Calculated properties

WC run on ReAl12 intermetallic (space group No. 204), substitutional In impurity at the Al site, 8.33% In finished: average DOS within approximately ±0.4 eV of the Fermi level = 0.260 states/eV per atom
r2SCAN run on RhCo2Ni3Al6 (space group P4mm), Ir substituting for Rh, 1 in 4 finished: average DOS within approximately ±0.4 eV of the Fermi level = 0.393 states/eV per atom, spin polarization near E_F = 6.56 %, largest local magnetic moment (spin contribution) = 0.713 μB